DFT results

DFT (PBE) run on zinc-blende GeC, uniaxially strained by +2.4% along [111] finished: lowest q = 0 optical phonon frequency ν_opt (minus sign if imaginary) = 613.4 cm-1, mean clamped-ion dielectric constant = 8.302, static refractive index n(0) averaged over directions = 2.881, birefringence Δn (n_e − n_o) = 0.083
GFN1-xTB (tight binding) run on Ga4Al2P5As (space group Cm) finished: atomic volume = 22.2 Å³/atom